Calculations on rhombohedral Mn₃Fe₂Co₂ in R3m ((0001) biaxial strain, ε = +1%) with DFT-r2SCAN yield a length of lattice vector a of 2.449 Å, a c of 41.59 Å, a density of 9.092 g/cm³, an average nearest-neighbor distance of 2.400 Å, a minimum first-shell distance around Fe of 2.376 Å and a longest Fe bond length in the first coordination shell of 2.484 Å.
Calculations on orthorhombic Zr₃NiGe₂Si₂ in Pmm2 (at 15 GPa) with DFT-r2SCAN yield a length of lattice vector a of 3.731 Å, a cell parameter along the b axis of 6.854 Å, a c of 4.871 Å, a density of 7.117 g/cm³, an average nearest-neighbor distance of 2.494 Å and a minimum first-shell distance around Ni of 2.348 Å.
With DFT-r2SCAN, we obtain for tetragonal Fe₇Pd₉ in I4/mmm (remark: not the ground state) a length of lattice vector a of 8.030 Å, a c of 6.987 Å, a density of 9.942 g/cm³ and an average nearest-neighbor distance of 2.605 Å.
Calculations on orthorhombic HfS₃ in Cmcm with HSE06+D3 yield a length of lattice vector a of 5.075 Å, a cell parameter along the b axis of 18.46 Å, a c of 3.578 Å, a density of 5.443 g/cm³, an average nearest-neighbor distance of 2.314 Å and a minimum first-shell distance around S of 2.058 Å. When HfS3 (P21/m) is measured, the density is 5.7 g/cm³.